Simulation summary

PbSnO₃ (space group I4/m)
functional: MS2
electron band mass: 0.49 m_0

SnO (space group Cmce)
functional: DFT (LDA)
electron band mass: 0.26 m_0

LiInO₂ (space group P4₁2₁2)
functional: mBJ
electron band mass: 0.49 m_0

SrTiO₃ (space group R3m)
functional: BLYP
electron band mass: 1.00 m_0
measured: SrTiO3 (phase not stated): electron mass 4.9 m_e (5.3e+20 carriers per cm³, 4.2 K, density-of-states, all ellipsoids, n-type hydrogen-reduced, magnetic susceptibility)

ordered Ta₀.₇₅Nb₀.₂₅N (space group C2), [010]–[100] shear strain: +2.25%
functional: DFT-r2SCAN
remark: doubtful
electron band mass: 0.54 m_0

ZnTlGaO₄ (space group R3m), +1% [11-20] uniaxial strain
functional: vdW-DF-cx
electron band mass: 0.11 m_0

AgLiTaNbO₆ (space group R3)
functional: DFT-PBEsol
electron band mass: 1.79 m_0

ordered In₀.₅Ga₀.₅S₀.₃₇₅Se₀.₆₂₅ (space group P3m1), [1-100]–[0001] shear strain: +6.75%
functional: r2SCAN+D3(BJ)
remark: doubtful: the cell's symmetry or starting geometry may have kept it from a lower structure
electron band mass: 0.16 m_0

olivine Mg₂SiO₄, -0.75% [100] uniaxial strain
functional: DFT-r2SCAN
electron band mass: 0.42 m_0

ordered In₀.₂₅Al₀.₇₅N (space group P3m1), external pressure of 8 GPa
functional: DFT-PBEsol
electron band mass: 0.29 m_0

Sn3SiGe5C9 (space group P31m), -1% biaxial strain in the (0001) plane
functional: DFT-PBEsol
electron band mass: 0.32 m_0

willemite-II Si₃N₄, [001]–[110] shear strain: +3.38%
functional: GFN1-xTB (tight binding)
remark: doubtful
electron band mass: 0.79 m_0
measured: Si3N4 (amorphous): electron mass 0.5 m_e (film, approximate value)

CaPbTi₂O₆ (space group Pmm2)
functional: WC
remark: doubtful
electron band mass: 0.80 m_0

ordered PbHf₀.₅Ti₀.₅O₃ (space group Pmm2), (001)-plane biaxial strain: +1.6%, cell clamped out of plane
functional: MS2
electron band mass: 0.32 m_0

Y2O3 (space group R-3c), +1.5% biaxial strain in the (0001) plane
functional: DFT-PBE
electron band mass: 0.50 m_0

Cs2CdSe2O6 (space group R-3m)
functional: DFT-PBE
electron band mass: 0.60 m_0

PbTiO2S (space group P4mm), at 10 GPa
functional: PW91
remark: doubtful
electron band mass: 0.77 m_0

Sr₂PbSnF₈ (space group P4mm), lattice fixed to that of Ba₂PbSnF₈
functional: DFT (LDA)
electron band mass: 0.69 m_0

La₅LuO₉ (space group R3)
functional: rSCAN
electron band mass: 1.23 m_0

ordered In₀.₅Ga₀.₂₅Al₀.₂₅N (space group Cm), (001) in-plane biaxial strain of +0.8%
functional: DFT-PBEsol
electron band mass: 0.11 m_0

ordered SnS₀.₅Se₀.₂₅Te₀.₂₅, free-standing 2D crystal, lattice fixed to that of Ge₄S₂SeTe
functional: DFT-PBEsol
electron band mass: 1.60 m_0

Ba₃ZrTi₂O₉ (space group Pmm2)
functional: DFT-r2SCAN
electron band mass: 0.81 m_0

B₄N₃P (space group Imm2)
functional: GFN1-xTB (tight binding)
remark: doubtful
electron band mass: 0.74 m_0

ordered W₀.₅Mo₀.₅S₂, free-standing 2D crystal, -1.5% uniaxial strain along the shortest lattice vector
functional: DFT-PBEsol
remark: doubtful
electron band mass: 0.49 m_0

Cd₂TiSnO₆ (space group R3), (0001) in-plane biaxial strain of +1%
functional: LAK
electron band mass: 0.37 m_0

Si₃C₅ (space group P-43m)
functional: DFT-PBEsol
electron band mass: 0.58 m_0

MoS₂, free-standing 2D crystal, +1% uniaxial strain along the shortest lattice vector
functional: DFT-PBE
electron band mass: 0.44 m_0

orthorhombic ZnSiN₂, +1% [100] uniaxial strain
functional: optB88-vdW
electron band mass: 0.33 m_0

ordered AlSe₀.₆₂₅S₀.₃₇₅ (space group Pm), (001)-plane biaxial strain: +2.4%, cell clamped out of plane
functional: PBE+D3(BJ)
electron band mass: 0.49 m_0

SnPbSSe (space group Pm), -1.5% [010] uniaxial strain
functional: rev-vdW-DF2
electron band mass: 0.17 m_0

ordered Sn₀.₁Si₀.₄Ge₀.₅ (space group I-4)
functional: DFT-PBEsol
remark: doubtful
electron band mass: 0.26 m_0

ordered Zr₀.₂₅Ti₀.₇₅O₂ (space group Cm)
functional: DFT-PBEsol
electron band mass: 0.67 m_0